the aqueous cleavage of the Ge-Ge bond of GeH(GeH3)2-GeH3 (a cluster model of germanium) by HF2⁻ with NH4⁺, 3 further explicit waters, etchant at 1 mol/L, its parts already together, direct path with no adduct; B3LYP-D4/C-PCM (remark: this method missed its lab check; rough, as its top isn't a saddle; ωB97M-V's barriers for Ge and SiGe are far above those from measured etch rates); Gibbs free energy increase at 25 °C between the two points that define the ωB97M-V barrier 169.0 kJ/mol